First-principles data

Formula & Case & Method & Remark & Result \\
\hline
OH-terminated amorphous Al₂O₃ (7.2 OH nm⁻²) & reaction CF3COOH → O2CCF3* + H*, surface cell area 1.11 nm² & optB88-vdW//r2SCAN+rVV10 & r2SCAN+rVV10 missed its lab check on barriers; one patch of a glass that a learned potential made; other bonds change too; the slab has a lower form & barrier height measured from the adsorbed state 0.12 eV; ΔETS (vs. separated reactants) -1.27 eV \\
gas-phase ion-pair formation e⁻ + RhCp(CO)(SMe2) → Rh(CO)(SMe2)⁺ + Cp⁻ + e⁻ & - & r2SCAN-D4//ωB97X-D3(BJ) & not checked against measurements; a ground state's spin is unsure & 0 K thermochemical limit for the reaction 8.40 eV \\
t-phase HfO₂ (space group P42/nmc) & polar-phase (111) in-plane lattice, ε∥ = -1%, this phase in its lowest-energy epitaxial orientation & DFT (PBEsol) & not checked against measurements & smallest pseudocubic lattice constant 5.031 Å; middle pseudocubic lattice parameter 5.033 Å; long-axis lattice parameter of the pseudocubic cell 5.172 Å \\
SiO₂ layer on the (110) surface of silicon & Si atom (bonded to 4 Si at 2.34 to 2.35 Å; 2.6 Å from the defect's centre; 6.5 Å into the Si from the interface) at interstitial H (charge -1; 8.2 Å into the Si from the interface) in a stack & HSE06 hybrid DFT & one small model of the interface & q_Si (IAO, ground state) -0.01 e \\